We ran PBEsol (partly with r2SCAN force constants) + T-matrix and Boltzmann transport on substitutional aluminum on the indium site in bixbyite In2O3 (In position of site symmetry S6, charge state 0, defect density 1E20/cm³) (remark: the same calculation in r2SCAN missed its lab check) and found that its average defect scattering rate of 0.5 THz phonons from the force-constant difference alone is 0.0050 ns⁻¹, its average defect scattering rate of 1 THz phonons from the force-constant difference alone is 0.073 ns⁻¹, its average defect scattering rate of 1.5 THz phonons from the force-constant difference alone is 0.38 ns⁻¹, its average defect scattering rate of 2 THz phonons from the force-constant difference alone is 1.5 ns⁻¹, its average defect scattering rate of 3 THz phonons from the force-constant difference alone is 15 ns⁻¹ and its average defect scattering rate of 4 THz phonons from the force-constant difference alone is 12 ns⁻¹.
When substitutional phosphorus on the nitrogen site in wurtzite AlN (1 × 10²⁰ cm⁻³ defects in the +1 charge state, 1 unpaired electron each, excluding scattering by free carriers) is calculated with r2SCAN + T-matrix and Boltzmann transport (remark: this method missed its lab check on dopants that give free carriers; the defect's scattering is probably a little low; leaves out scattering by the defect's spin or reorientation), the average defect scattering rate of 2 THz phonons from the force-constant difference alone is 6.6 ns⁻¹, the average defect scattering rate of 3 THz phonons from the force-constant difference alone is 51 ns⁻¹, the average defect scattering rate of 4 THz phonons from the force-constant difference alone is 260 ns⁻¹, the average defect scattering rate of 6 THz phonons from the force-constant difference alone is 200 ns⁻¹, the average defect scattering rate of 8 THz phonons from the force-constant difference alone is 150 ns⁻¹ and the average defect scattering rate of 12 THz phonons from the force-constant difference alone is 140 ns⁻¹.
We ran PBEsol (partly with r2SCAN force constants) + T-matrix and Boltzmann transport on substitutional germanium on the silicon site in beta-SiC (charge state 0, 1×10²⁰ defects per cm³) (remark: the same calculation in r2SCAN missed its lab check) and found that its average defect scattering rate of 2 THz phonons from the force-constant difference alone is 0.0019 ns⁻¹, its average defect scattering rate of 3 THz phonons from the force-constant difference alone is 0.014 ns⁻¹, its average defect scattering rate of 4 THz phonons from the force-constant difference alone is 0.068 ns⁻¹, its average defect scattering rate of 6 THz phonons from the force-constant difference alone is 0.81 ns⁻¹, its average defect scattering rate of 8 THz phonons from the force-constant difference alone is 6.6 ns⁻¹ and its average defect scattering rate of 12 THz phonons from the force-constant difference alone is 3.6 ns⁻¹.
When Se on P's site in zinc-blende InP (space group F-43m) (charge +1, no free-carrier scattering, 1e20 defects/cm³) is calculated with r2SCAN + T-matrix and Boltzmann transport (remark: this method missed its lab check on dopants that give free carriers; the defect's scattering is probably a little low), the average defect scattering rate of 0.5 THz phonons from the force-constant difference alone is 0.0056 ns⁻¹, the average defect scattering rate of 1 THz phonons from the force-constant difference alone is 0.19 ns⁻¹, the average defect scattering rate of 1.5 THz phonons from the force-constant difference alone is 4.8 ns⁻¹, the average defect scattering rate of 2 THz phonons from the force-constant difference alone is 18 ns⁻¹ and the average defect scattering rate of 3 THz phonons from the force-constant difference alone is 4.7 ns⁻¹.
When La on Ga's site in beta-Ga2O3 (space group C2/m) (octahedral Ga site, neutral, 1e20 defects/cm³) is calculated with PBEsol (partly with r2SCAN force constants) + T-matrix and Boltzmann transport (remark: the same calculation in r2SCAN missed its lab check), the average defect scattering rate of 1.5 THz phonons from the force-constant difference alone is 120 ns⁻¹, the average defect scattering rate of 2 THz phonons from the force-constant difference alone is 40 ns⁻¹, the average defect scattering rate of 3 THz phonons from the force-constant difference alone is 70 ns⁻¹, the average defect scattering rate of 4 THz phonons from the force-constant difference alone is 85 ns⁻¹ and the average defect scattering rate of 6 THz phonons from the force-constant difference alone is 75 ns⁻¹.
When lithium at an interstitial site in monoclinic HfO2 (space group P2_1/c, no. 14) (N_defect = 1e20 cm^-3, charge state +1, free-carrier scattering omitted) is calculated with HSE06 (partly with r2SCAN force constants) + T-matrix and Boltzmann transport (remark: the same calculation in r2SCAN missed its lab check on dopants that give free carriers; the defect's scattering is probably a little low; the host's anharmonic force constants fit less well than usual; rough, as an atom is too loosely held to be harmonic), the average defect scattering rate of 1.5 THz phonons from the force-constant difference alone is 0.81 ns⁻¹, the average defect scattering rate of 2 THz phonons from the force-constant difference alone is 3.1 ns⁻¹, the average defect scattering rate of 3 THz phonons from the force-constant difference alone is 31 ns⁻¹, the average defect scattering rate of 4 THz phonons from the force-constant difference alone is 34 ns⁻¹, the average defect scattering rate of 6 THz phonons from the force-constant difference alone is 60 ns⁻¹ and the average defect scattering rate of 8 THz phonons from the force-constant difference alone is 62 ns⁻¹.
We ran PBEsol (partly with r2SCAN force constants) + T-matrix and Boltzmann transport on substitutional phosphorus on the oxygen site in alpha-Al2O3 (space group R-3c, no. 167) (N_defect = 1e20 cm^-3, charge state -1, free-carrier scattering omitted) (remark: the same calculation in r2SCAN missed its lab check on dopants that give free carriers; the defect's scattering is probably a little low) and found that its average defect scattering rate of 2 THz phonons from the force-constant difference alone is 1.4 ns⁻¹, its average defect scattering rate of 3 THz phonons from the force-constant difference alone is 8.3 ns⁻¹, its average defect scattering rate of 4 THz phonons from the force-constant difference alone is 36 ns⁻¹, its average defect scattering rate of 6 THz phonons from the force-constant difference alone is 230 ns⁻¹, its average defect scattering rate of 8 THz phonons from the force-constant difference alone is 200 ns⁻¹ and its average defect scattering rate of 12 THz phonons from the force-constant difference alone is 220 ns⁻¹.
When aluminum at an interstitial site in β-Si3N4 (N_defect = 1e20 cm^-3, charge state +3, free-carrier scattering omitted) is calculated with PBEsol (partly with r2SCAN force constants) + T-matrix and Boltzmann transport (remark: the same calculation in r2SCAN missed its lab check on dopants that give free carriers; the defect's scattering is probably a little low; this method makes the pure crystal's conductivity far too high), the average defect scattering rate of 2 THz phonons from the force-constant difference alone is 0.64 ns⁻¹, the average defect scattering rate of 3 THz phonons from the force-constant difference alone is 5.3 ns⁻¹, the average defect scattering rate of 4 THz phonons from the force-constant difference alone is 8.2 ns⁻¹, the average defect scattering rate of 6 THz phonons from the force-constant difference alone is 100 ns⁻¹, the average defect scattering rate of 8 THz phonons from the force-constant difference alone is 100 ns⁻¹ and the average defect scattering rate of 12 THz phonons from the force-constant difference alone is 110 ns⁻¹.